rhombohedral Zr8C5N3 (No. 166) by HSE06 => N(E) within ~0.4 eV of E_F 0.188 states/eV per atom
trigonal TaWMo3N5 (No. 156), Ti-on-W substitution, substitution level 1/4 by PBEsol => N(E) within ~0.4 eV of E_F 0.457 states/eV per atom
tetragonal LuCuAs2 (No. 129) by r2SCAN => N(E) within ~0.4 eV of E_F 0.225 states/eV per atom
tetragonal Ta3WRu2 (No. 123) by r2SCAN => N(E) within ~0.4 eV of E_F 0.704 states/eV per atom
trigonal HfZr2Se3Te3 (No. 156) by r2SCAN => N(E) within ~0.4 eV of E_F 0.205 states/eV per atom
cubic FeCoPt6 (No. 225) by GAM => N(E) within ~0.4 eV of E_F 1.169 states/eV per atom, spin polarisation of the electronic states near the Fermi level -52.52 %, largest on-site spin moment 3.392 μB
tetragonal CaScGa (No. 129) by r2SCAN (remark: doubtful: the average over energy may be far from the value at the Fermi level itself, and can even change the other way) => N(E) within ~0.4 eV of E_F 0.543 states/eV per atom
tetragonal TiPt9Pd2 (No. 123), Ag-on-Pd substitution, substitution level 1/4 by r2SCAN => N(E) within ~0.4 eV of E_F 0.980 states/eV per atom
trigonal Zr3SSe4Te (No. 156), As-on-S substitution, substitution level 1/4 by GFN1-xTB (tight binding) (remark: doubtful: the average over energy may be far from the value at the Fermi level itself, and can even change the other way) => N(E) within ~0.4 eV of E_F 0.740 states/eV per atom
Ru3Co4Ge2Si2 (P3m1), Mn substituting for Ru (7-fold site), 1 in 9 by r2SCAN => N(E) within ~0.4 eV of E_F 0.668 states/eV per atom, spin polarisation of the electronic states near the Fermi level -21.99 %, total spin moment per cell 18.67 μB, largest on-site spin moment 3.355 μB
Ni2AgTe3 (P-3m1), neutral Ag vacancy, 36-atom cell by HSE06 => N(E) within ~0.4 eV of E_F 0.198 states/eV per atom
tetragonal La2Rh4GaSn3 (No. 115) by PBEsol => N(E) within ~0.4 eV of E_F 0.696 states/eV per atom